[r2SCAN+rVV10 on rescaled rev-vdW-DF2 geometries] N out-diffusion at the Si-terminated C49-TiSi₂(021) surface, axes a < c < b, 1.2 N atoms/nm², from its most stable site 2.37 to 4.73 Å deep to that up to 2.37 Å deep (remark: not checked against measurements; the real surface would probably be partly covered by its own adatoms): overall activation energy (no ZPE) = 1.13 eV
[r2SCAN+rVV10] a-SiO₂ with 2.1 OSiMe3/nm² and 2.1 OH/nm², etch step (*O)3Si(OSi(CH3)3) + HF(g) + HF(g) → (*O)2SiF(OSi(CH3)3) + *OH + HF(g) (HF breaking the Si-O back bond, with a second HF as the proton's relay), Si site with initial Si-O bond lengths of 1.60, 1.60, 1.66 and 1.66 Å, cleavage of the 1.66 Å bond, 1.45 nm² surface cell (remark: one patch of a glass that a learned potential made; one site of one small amorphous model; the reference surface relaxed to a lower form): highest occupied orbital energy of the initial slab on the absolute vacuum scale = -6.96 eV, pre-reaction lowest unoccupied energy level of the slab with respect to vacuum = -1.28 eV, Δμz per cell (TS − initial surface, z pointing out of the surface) = -0.13 e Å, Hirshfeld charge on the reacting Si atom at the transition state = 0.58 e
[TASK] interstitial oxygen near the 4H-SiC(112̄0)/SiO₂ interface, depth of 0.8 Å in amorphous SiO₂ from interface 1, 2 Si neighbor(s) in charge state +1, 2 Si neighbor(s) in charge state -2 (remark: one site in one model; its rebonding leaves an atom further out short of a bond; the defect moves or rebonds away from this site; not converged with the cell's size; its depth differs with its charge; the same calculation in HSE06 missed its lab check): disproportionation energy U_eff for 2 D^q → D^(q+1) + D^(q−1), q = -1 = 1.38 eV
[HSE06] monoclinic gallium oxide, Mg-vacancy pair (Mg_Ga–V_Ga), on Ga bonded to 4 O at 1.84 Å on average and Ga bonded to 6 O at 2.00 Å on average, magnetization 2 μB per cell at charge -2 and 1 μB per cell at charge -3, not the lowest-energy form at charge -2 (remark: the pair isn't bound at some charges; an unsure charge correction; its two charges lie on unlike sites; such values missed their lab check): 0 K emission peak width (FWHM) for capture of a CBM electron by the -2 charge state = 0.59 eV
[PBEsol] (2×1)-reconstructed Si(100) surface with each dimer atom capped by a single H, band of the C-H stretch of CH bonded to two C and Hf (8 modes per cell) at the reacting site after the step Si-H* + Hf(MeCp)2Me(OMe) → Si-Hf(MeCp)2(OMe)* + CH4, 1.2 nm² per periodic cell (remark: not checked against measurements; the product may have lower forms): per-cell infrared absorption intensity for light polarized normal to the surface = 1.7 km/mol
[HSE06 ΔSCF on r2SCAN+rVV10 geometries] bare (101̄0) face of GaN, Si atom (in C2H7Si; bonded to H and 2 C, and to N of the surface) of reacted SiHMe3 (split into C2H7Si (on N) and CH3 (on Ga)), surface coverage 1.01 nm⁻² (remark: its lab check passed, but had no case like this; other products may be lower): BE(Si 2p3/2) relative to E_vac of the surface prior to adsorption (single-line experimental calibration) = 106.10 eV
[r2SCAN on r2SCAN+rVV10 geometries] bare (110) face of In₀.₅Ga₀.₅As, reacted Si2Cl6 (split into Cl5Si2 (on As) and Cl (on Ga)), surface coverage 0.69 nm⁻² (remark: the alloy is an ordered stand-in; other products may be lower): adsorption-induced vacuum level shift ΔE_vac (relative to the surface without adsorbate) = 0.13 eV
[HSE06] w-aluminum nitride, Ge-O pair (Ge_Al–O_N), charge -1, spin 1/2, about C1 symmetry, nucleus: Al with 1 O at 1.84 Å and 3 N at 1.90 to 1.96 Å, 2.77 Å from the atom with the most spin (remark: this charge is never the stable one): local spin population from Voronoi analysis = 0.118 electrons, atomic s spin population ρs (PAW sphere) = 0.007 electrons, p-projected spin magnetization within the atom's PAW sphere = 0.022 electrons, d-orbital spin population in the atom's PAW sphere = 0.012 electrons
[r²SCAN] wurtzite zinc oxide, Au substituting for Zn, total magnetic moment 1 μB for q = +2 and 0 μB for q = +1 (remark: one charge would lose its carrier to a band; depends on the cell's size): offset ΔQ of the potential energy curve minima for charge states +2 and +1 = 1.35 amu^½ Å, largest atomic displacement between the +2 and +1 charge states = 0.07 Å
[DD-RSH-CAM] GaAl3P4 (P-43m), Sb on Al's site, an ordered alloy: zero-phonon line for hole capture in charge state +1 = 1.41 eV, reorganization energy for hole capture by the q = +1 defect = 0.28 eV, average vibrational quantum for hole capture by a center of charge +1 = 40 meV, lower limit on the Huang–Rhys factor for hole capture by a center of charge +1 = 7.0, classical activation energy for non-radiative capture of a hole by the defect with charge +1 = 1.15 eV, emission peak energy for radiative hole capture in charge state +1 = 1.13 eV
[r2SCAN+rVV10 with HSE06 band edges] Mg₃CdTe₄ (P4̄3m), Mo substituting for Mg, ordered alloy, at the chemical-potential limit that minimizes the defect formation energy, μ_Mo = -0.03 eV and μ_Mg = -1.56 eV referenced to the elements (remark: not checked against measurements): defect formation energy ΔHD,q (q = +2, EF = EV) = 0.62 eV, defect formation energy ΔHD,q (q = +1, EF = EV) = 1.37 eV, defect formation energy ΔHD,q (q = 0, EF = EV) = 3.36 eV, defect formation energy ΔHD,q (q = -1, EF = EV) = 4.96 eV, midgap formation energy = 2.75 eV
[HSE06 on r2SCAN geometries] amorphous InGaZnO_x (In/Ga/Zn molar ratio 4/1/1), In atom (bonded to 6 O at 2.07 to 2.48 Å), no defects, quench #5 (remark: such values missed their lab check, which had only other elements; a learned potential made the glass): indium-115 quadrupolar coupling C_Q = -167 MHz